DFT results

crystal & space group & case & functional & remark & result \\
\hline
CsRb3Pd2H8 & P-4 & - & PBEsol & - & V/N 21.0 Å³ per atom \\
MgRh$_3$B (magnesium rhodium boride) & C2 & cadmium-on-magnesium substitution, 1 out of 6 & r2SCAN & - & lattice parameter a 5.611 Å; b-axis length 8.215 Å; c-axis length 2.883 Å; average nearest-neighbor distance at the doped site 2.441 Å; ΔV$_{atom}$/V$_{atom}$ 0.561 % \\
Ti$_3$Zn$_3$N (titanium zinc nitride) & Fd$\bar{3}$m & copper-on-zinc substitution (12-fold site), 1 out of 12 & PBEsol & - & DOS within ~0.4 eV of E$_F$ 0.727 states/eV per atom \\
La$_2$Ni$_4$GeP$_3$ & Cmm2 & antimony-on-phosphorus substitution (site 3 of 3), 1 out of 9 & r2SCAN & - & lattice parameter a 5.765 Å; b-axis length 5.788 Å; c-axis length 9.787 Å; ⟨d⟩ from the doped site to its 5 NNs 2.601 Å; ΔV$_{atom}$/V$_{atom}$ 2.556 % \\
B2 VRu & Pm$\bar{3}$m & lutetium-on-vanadium substitution, 6.25% Lu doping & LDA & - & DOS within ~0.4 eV of E$_F$ 1.390 states/eV per atom \\
KTlTe$_2$ (potassium thallium telluride) & I4/mcm & tin-on-thallium substitution, 1 out of 8 & BEEF-vdW & doubtful & substitutional energy -0.51 eV \\
Ta5Mo3 & C2/m & - & HISS & - & DOS within ~0.2 eV of E$_F$ 0.637 states/eV per atom \\
SiSbSe$_3$ & - & neutral missing antimony atom in a sheet, pure-element reservoirs, 30-atom supercell & PBEsol & doubtful & formation enthalpy 2.06 eV \\